Q: What does GLLB-SC give for cubic ZnCdGa4O8 (F-43m, no. 216)?
A: The calculated smallest valence-to-conduction band gap at the same k-point is 3.955 eV.

Task: estimate the r2SCAN result for monoclinic Sr3NiSi2O8 (C2/c, no. 15).
Answer: maximum spin magnetic moment on a single atom 1.730 μ_B

Task: estimate the PBE result for tetragonal In2AsSb (P-4m2, no. 115) (remark: doubtful).
Answer: arithmetic mean of the Voigt and Reuss shear moduli 18.59 GPa, E_Hill 48.60 GPa, second-order elastic constant C11 67.12 GPa, second-order elastic constant C12 26.96 GPa, second-order elastic constant C13 31.98 GPa and second-order elastic constant C33 61.30 GPa

Task: estimate the LDA result for Mg2SnSiN4 (I-4) (remark: doubtful: it includes the strain energy of another functional's geometry).
Answer: formation enthalpy -1.04 eV atom⁻¹